Simulation summary

[r2SCAN+U] orthorhombic CoO₂ in No. 60: position of the reflectivity dip = 570 nm, minimum reflectance of the dip = 28 %